Simulation summary

ωB97M-V//ωB97X-D3(BJ) gives the gas-phase dissociative electron attachment e⁻ + ZnH(OtBu) → Zn(OtBu)⁻ + H (remark: not checked against measurements) a thermochemical threshold at 0 K of 1.77 eV.
transition-state theory on rev-vdW-DF2//r2SCAN+rVV10 gives the reaction HfCp(NMe2)3 → Hf(C5H5)(NMe2)2* + NMe2* (HfCp(NMe2)3 = (cyclopentadienyl)tris(dimethylamido)hafnium) on bare W(110) surface (cell footprint 1.13 nm², gas pressure set to 10 Pa) (remark: this method missed its lab check on sticking probabilities; crowded by its periodic images; the adsorbed molecule has a nearly broken bond; with estimated vibrations) a log10(k/s⁻¹) from the adsorbed state at 250 °C of -0.6.